gas-phase abstraction Ti(N(CH3)2)2Cl2 + H → Ti(N(CH3)2)2Cl + HCl | PBE0-D3(BJ)//ωB97X-D3(BJ) (remark: the same calculation in ωB97M-V missed its lab check on transition metals' reaction enthalpies) | ΔHr(T = 298 K) 8.5 kJ mol⁻¹
protolytic elimination of HBr from BBr3 + HN(CH3)2 to form BBr2N(CH3)2 in the gas phase | PW6B95-D3(BJ)//ωB97X-D3(BJ) | ΔHr(T = 298 K) -79.8 kJ mol⁻¹
protolytic elimination of HCl from TaH3Cl2 + H2 to form TaH4Cl in the gas phase | PW6B95-D3(BJ)//ωB97X-D3(BJ) (remark: the same calculation in ωB97M-V missed its lab check on transition metals' reaction enthalpies) | ΔHr(T = 298 K) 199.6 kJ mol⁻¹
protolytic elimination of CH3OH from Hf(CH3O)(NH2)3 + NH3 to form Hf(NH2)4 in the gas phase | PW6B95-D3(BJ)//ωB97X-D3(BJ) (remark: the same calculation in ωB97M-V missed its lab check on transition metals' reaction enthalpies) | ΔHr(T = 298 K) 79.4 kJ mol⁻¹
the gas-phase protolysis Ti(CH3)Cl3 + (CH3)2NNH2 → Ti(CH3N(CH3)NH)(CH3)Cl2 + HCl | PW6B95-D3(BJ)//ωB97X-D3(BJ) (remark: the same calculation in ωB97M-V missed its lab check on transition metals' reaction enthalpies) | ΔHr(T = 298 K) 15.5 kJ mol⁻¹
homogeneous gas reaction in which MoI4 oxidatively adds H2O to afford MoH(OH)I4 | ωB97M-V//ωB97X-D3(BJ) (remark: this method missed its lab check on transition metals' reaction enthalpies) | ΔHr(T = 298 K) 122.7 kJ mol⁻¹ | reaction Gibbs energy ΔrG at 100 °C and 1 bar 176.8 kJ mol⁻¹ | reaction Gibbs energy ΔrG at 200 °C and 1 bar 190.9 kJ mol⁻¹ | reaction Gibbs energy ΔrG at 300 °C and 1 bar 204.7 kJ mol⁻¹ | reaction Gibbs energy ΔrG at 400 °C and 1 bar 218.4 kJ mol⁻¹
the gas-phase ligand exchange Al(CH3)2Cl + GeH4 → AlH(CH3)Cl + GeH3CH3 | PW6B95-D3(BJ)//ωB97X-D3(BJ) (remark: not checked against measurements) | ΔHr(T = 298 K) 21.2 kJ mol⁻¹
protolytic elimination of HF from Ta(CH3O)3F2 + CH3OH to form Ta(CH3O)4F in the gas phase | r2SCAN-D4//ωB97X-D3(BJ) (remark: the same calculation in ωB97M-V missed its lab check on transition metals' reaction enthalpies) | ΔHr(T = 298 K) 33.1 kJ mol⁻¹
gas-phase protolytic ligand exchange between GaF3 and CH3CH(CH3)OH forming Ga(CH3CH(CH3)O)F2 and HF | PBE0-D3(BJ)//ωB97X-D3(BJ) | ΔHr(T = 298 K) 10.2 kJ mol⁻¹
insertion MoOCl4(g) + SiHCl(g) → MoO(SiHCl2)Cl3(g) | PW6B95-D3(BJ)//ωB97X-D3(BJ) (remark: the same calculation in ωB97M-V missed its lab check on transition metals' reaction enthalpies) | ΔHr(T = 298 K) -257.4 kJ mol⁻¹
the gas-phase protolysis Hf(CH3O)4 + HI → Hf(CH3O)3I + CH3OH | ωB97M-V//ωB97X-D3(BJ) (remark: this method missed its lab check on transition metals' reaction enthalpies) | ΔHr(T = 298 K) -25.1 kJ mol⁻¹ | reaction Gibbs energy ΔrG at 100 °C and 1 bar -30.5 kJ mol⁻¹ | reaction Gibbs energy ΔrG at 200 °C and 1 bar -32.9 kJ mol⁻¹ | reaction Gibbs energy ΔrG at 300 °C and 1 bar -35.2 kJ mol⁻¹ | reaction Gibbs energy ΔrG at 400 °C and 1 bar -37.6 kJ mol⁻¹
gas-phase addition Mo((CH3)3CN)2Cl2 + CH3OH → Mo((CH3)3CNH)((CH3)3CN)(CH3O)Cl2 | PBE0-D3(BJ)//ωB97X-D3(BJ) (remark: not checked against measurements) | ΔHr(T = 298 K) -52.3 kJ mol⁻¹